Simulation summary

An In atom (neighbours O at 2.12, 2.12, 2.18 and 2.30 Å; nearest metal Zn at 3.00 Å; 2.17 Å from the defect) with the most spin in its sphere at an O vacancy (charge +1; the missing O was bonded to 1 In and 3 Zn; nearest metals In at 2.2 Å, Zn at 2.4 Å, Zn at 2.5 Å, Zn at 2.6 Å and Zn at 3.3 Å) in amorphous In-Zn-O with In:Zn = 1:2 was studied in r2SCAN meta-GGA (remark: a learned potential made the glass; the structure isn't a minimum in HSE06; it may ionize in a larger cell; this form is never the stable one in HSE06), where its site-projected s spin magnetisation (PAW sphere) equals 0.116 electrons, its p spin population ρp inside the atom's PAW sphere equals 0.078 electrons and its net spin of d character in the atom's projector augmented-wave sphere equals 0.003 electrons.
An In atom (neighbours O at 2.06, 2.11, 2.14, 2.16 and 2.22 Å; nearest metal In at 2.95 Å; 2.22 Å from the defect) at an O vacancy (charge +1; the missing O was bonded to 2 In and 2 Ga; nearest metals Ga at 1.8 Å, In at 2.1 Å, In at 2.2 Å, Ga at 2.5 Å and Ga at 3.8 Å) in amorphous In-Ga-O with In:Ga = 1:2 was studied in r2SCAN meta-GGA (remark: a learned potential made the glass; this form is never the stable one in HSE06), where its site-projected s spin magnetisation (PAW sphere) equals 0.003 electrons, its p spin population ρp inside the atom's PAW sphere equals 0.004 electrons and its net spin of d character in the atom's projector augmented-wave sphere equals 0.006 electrons.
Within LAK on r²SCAN geometries, a Ga atom (neighbours O at 1.82, 1.83, 1.86 and 1.93 Å; nearest metal Ga at 3.03 Å; 4.93 Å from the defect) at an O vacancy (charge +1; the missing O was bonded to 2 Ga and 1 Zn; nearest metals Ga at 1.9 Å, Zn at 2.0 Å, Ga at 2.2 Å, Ga at 3.2 Å and Ga at 3.5 Å) in amorphous Ga-Zn-O with Ga:Zn = 2:1 (remark: a learned potential made the glass; this form is never the stable one in HSE06) is found to have a site-projected s spin magnetisation (PAW sphere) of 0.002 electrons, a p spin population ρp inside the atom's PAW sphere of 0.002 electrons and a net spin of d character in the atom's projector augmented-wave sphere of 0.001 electrons.
An O atom (neighbours Zn at 1.93 Å (which has 5 O), Zn at 1.97 Å (4 O), In at 2.13 Å (5 O), In at 2.17 Å (6 O); 2.39 Å from the defect) at interstitial H (charge 0; as H on metal; nearest metals Zn at 1.7 Å, In at 1.9 Å, In at 2.8 Å, Zn at 2.9 Å and Zn at 3.0 Å) in In-Ga-Zn oxide (amorphous, 3:1:2 metal atomic ratio) was studied in HSE06 on r²SCAN geometries (remark: a learned potential made the glass; the structure isn't a minimum in HSE06; this form is never the stable one in HSE06), where its site-projected s spin magnetisation (PAW sphere) equals 0.004 electrons and its p spin population ρp inside the atom's PAW sphere equals 0.127 electrons.